Formula, Space group, Case, Theory, Maximum host-atom displacement [Å]
stishovite (SiO2), P42/mnm, "neutral F interstitial, 24-atom cell", PBEsol, 0.724